Computed values

Sc2Ge2NF13 in P-1 was studied in r2SCAN+rVV10, where its E_form equals -3.1 eV per atom.
YCuOSe in P4/nmm (light: 520, lifetime: 1, gap: HSE06, bands: semilocal, shift: -0.12) was studied in a photovoltaic cell's simulation (drift-diffusion from r2SCAN and HSE06, with an input set by hand) (remark: with an input set by hand), where its ηPV (520 nm laser illumination) equals 52.4 %, its open-circuit voltage (VOC) at a laser wavelength of 520 nm equals 1.77 V, its short-circuit responsivity under a 520 nm laser equals 382 mA/W and its fill factor (FF) under a 520 nm laser equals 77 %.